1. SrI2 (Pnma, No. 62): r2SCAN+rVV10 computed band gap 3.9 eV